| crystal | space group | method | L* | CIE a* | yellowness (b*) | chroma C* |
|---|---|---|---|---|---|---|
| Ag1 Hg2 Pd3 | Cmmm, no. 65 | r2SCAN | 79 | 0.00 | 3 | 3 |